When MgNi3Ga2 in P63/mmc is calculated with r2SCAN meta-GGA, the plasma frequency is 5.37 eV, the rms Fermi velocity is 6.35 ×10⁵ m/s, the resistivity times mean free path is 11.1 ×10⁻¹⁶ Ω m², the lowest plasma frequency is 4.00 eV, the highest plasma frequency is 5.93 eV and the resistivity times mean free path along best axis is 9.26 ×10⁻¹⁶ Ω m².
When cubic intermetallic HfIrPdAl in F-43m, No. 216 is calculated with r2SCAN meta-GGA, the plasma frequency is 5.11 eV, the rms Fermi velocity is 5.68 ×10⁵ m/s and the resistivity times mean free path is 11.3 ×10⁻¹⁶ Ω m².
We ran r2SCAN meta-GGA on orthorhombic intermetallic Ba<sub>3</sub>Pd<sub>2</sub>In<sub>9</sub> in Immm, No. 71 and found that its plasma frequency is 2.67 eV, its rms Fermi velocity is 4.20 ×10⁵ m/s, its resistivity times mean free path is 32.8 ×10⁻¹⁶ Ω m², its lowest plasma frequency is 2.24 eV, its highest plasma frequency is 3.08 eV and its resistivity times mean free path along best axis is 25.9 ×10⁻¹⁶ Ω m².
When hexagonal scandium gold antimonide Sc<sub>6</sub>AuSb<sub>2</sub> in P-62m, No. 189 is calculated with r2SCAN meta-GGA, the plasma frequency is 2.10 eV, the rms Fermi velocity is 2.49 ×10⁵ m/s, the resistivity times mean free path is 29.1 ×10⁻¹⁶ Ω m², the lowest plasma frequency is 1.42 eV, the highest plasma frequency is 3.02 eV and the resistivity times mean free path along best axis is 14.6 ×10⁻¹⁶ Ω m².